Simulation summary

Calculations on the recoil ejection of MoO from the surface of monolayer of MoS2, then modified (S replaced by 2 O: 2.9 per nm²) (kick along the outward normal to the group MoO as a whole, which has 1 Mo-S and 3 Mo-O bonds to the surface and whose Mo lies 1.53 Å below the highest atom, 1.40 nm² cell at 0 K, one trajectory after a recoil of 9.188 eV, the departing fragment being the kicked atoms with any ligands that hung on them, less any that have broken away) with r2SCAN molecular dynamics yield a restoring force acting on the outgoing fragment, t = 14.53 fs of 4.47 eV/Å, a restoring force acting on the outgoing fragment, t = 29.45 fs of 3.67 eV/Å, a restoring force acting on the outgoing fragment, t = 46.9 fs of 3.22 eV/Å, a restoring force acting on the outgoing fragment, t = 67.9 fs of 1.19 eV/Å, a restoring force acting on the outgoing fragment, t = 91.9 fs of 1.27 eV/Å and a restoring force acting on the outgoing fragment, t = 118.9 fs of 0.55 eV/Å. With r2SCAN molecular dynamics, we obtain for the recoil ejection of HfBr from the surface of rearranged form of bare monoclinic HfO2(001), then modified (O replaced by 2 Br: 0.9 per nm²) (kick along the outward normal to the group HfBr as a whole with ligands that it shared with its neighbours, which has 5 Hf-O and 2 Br-Hf bonds to the surface and whose Hf lies 1.92 Å below the highest atom, 1.06 nm² cell at 0 K, one trajectory after a recoil of 20.49 eV, the departing fragment being the kicked atoms with any ligands that hung on them, less any that have broken away) a restoring force acting on the outgoing fragment, t = 14.5 fs of 4.87 eV/Å, a restoring force acting on the outgoing fragment, t = 28.95 fs of 4.15 eV/Å, a restoring force acting on the outgoing fragment, t = 41.56 fs of 3.38 eV/Å, a restoring force acting on the outgoing fragment, t = 57.33 fs of 3.21 eV/Å, a restoring force acting on the outgoing fragment, t = 76.38 fs of 6.58 eV/Å and a restoring force acting on the outgoing fragment, t = 94.59 fs of 3.37 eV/Å. Calculations on the recoil ejection of Br from the surface of Br-modified Al(111) (3.6 Br nm⁻² added to the bare surface) (kick along the outward normal to the Br atom, which has 1 Br-Al bond to the surface and is outermost, 0.83 nm² cell at 0 K, one trajectory after a recoil of 3.5 eV, the departing fragment being the kicked atoms with any ligands that hung on them, less any that have broken away) with r2SCAN molecular dynamics yield a restoring force acting on the outgoing fragment, t = 21.15 fs of 1.71 eV/Å, a restoring force acting on the outgoing fragment, t = 39.6 fs of 1.73 eV/Å, a restoring force acting on the outgoing fragment, t = 66.87 fs of 1.88 eV/Å, a restoring force acting on the outgoing fragment, t = 107.4 fs of 0.87 eV/Å, a restoring force acting on the outgoing fragment, t = 150.17 fs of 1.23 eV/Å and a restoring force acting on the outgoing fragment, t = 193.02 fs of 1.89 eV/Å. Calculations on the recoil ejection of Cl from the surface of reconstructed OH-terminated amorphous SiO$_{2}$ surface with 2.8 HCl/nm² added (kick along the outward normal to the Cl atom, which has no covalent bonds to the surface and lies 0.25 Å below the highest atom, 1.45 nm² cell at 0 K, one trajectory after a recoil of 1.915 eV, the departing fragment being the kicked atoms with any ligands that hung on them, less any that have broken away) with r2SCAN molecular dynamics (remark: may be off, as the trajectory didn't conserve energy well; a learned potential made the glass) yield a restoring force acting on the outgoing fragment, t = 185.8 fs of 0.91 eV/Å and a restoring force acting on the outgoing fragment, t = 233.8 fs of 0.16 eV/Å. Calculations on the recoil ejection of ZrF from the surface of m-ZrO$_{2}$($\bar{1}$11) surface, modified from bare by replacing O with 2 F (10.5 nm⁻²) (kick along the outward normal to the group ZrF as a whole with ligands that it shared with its neighbours, which has 3 Zr-O, 4 Zr-F and 1 F-Zr bonds to the surface and whose Zr lies 4.33 Å below the highest atom, 1.33 nm² cell at 0 K, one trajectory after a recoil of 19.78 eV, the departing fragment being the kicked atoms with any ligands that hung on them, less any that have broken away) with r2SCAN molecular dynamics (remark: may be off, as the trajectory didn't conserve energy well) yield a restoring force acting on the outgoing fragment, t = 9.06 fs of 7.44 eV/Å, a restoring force acting on the outgoing fragment, t = 19.05 fs of 6.94 eV/Å, a restoring force acting on the outgoing fragment, t = 30.03 fs of 4.84 eV/Å, a restoring force acting on the outgoing fragment, t = 41.61 fs of 3.07 eV/Å, a restoring force acting on the outgoing fragment, t = 54.76 fs of 1.55 eV/Å and a restoring force acting on the outgoing fragment, t = 68.85 fs of 1.47 eV/Å. With r2SCAN molecular dynamics, we obtain for the recoil ejection of In from the surface of initially bare amorphous InGaZnO$_{4}$, with O replaced by 2 F at 7.7 per nm² (kick along the outward normal to the In atom, which has 2 In-O and 4 In-F bonds to the surface and lies 1.78 Å below the highest atom, 1.16 nm² cell at 0 K, one trajectory after a recoil of 8.822 eV, the departing fragment being the kicked atoms with any ligands that hung on them, less any that have broken away) (remark: may be off, as the trajectory didn't conserve energy well; a learned potential made the glass) a restoring force acting on the outgoing fragment, t = 226.31 fs of -3.54 eV/Å and a restoring force acting on the outgoing fragment, t = 271.31 fs of -1.33 eV/Å. With r2SCAN molecular dynamics, we obtain for the recoil ejection of Al from the surface of α-Al$_{2}$O$_{3}$(0001) covered by 15.3 bridging OH groups per nm² (kick along the outward normal to the Al atom, which has 6 Al-O bonds to the surface and lies 1.76 Å below the highest atom, 1.37 nm² cell at 0 K, one trajectory after a recoil of 8.111 eV, the departing fragment being the kicked atoms with any ligands that hung on them, less any that have broken away) (remark: may be off, as the trajectory didn't conserve energy well) a restoring force acting on the outgoing fragment, t = 7.47 fs of 7.46 eV/Å, a restoring force acting on the outgoing fragment, t = 17.02 fs of 3.72 eV/Å, a restoring force acting on the outgoing fragment, t = 30.7 fs of 2.67 eV/Å, a restoring force acting on the outgoing fragment, t = 54.94 fs of 0.02 eV/Å, a restoring force acting on the outgoing fragment, t = 96.93 fs of -0.40 eV/Å and a restoring force acting on the outgoing fragment, t = 127.67 fs of -2.17 eV/Å.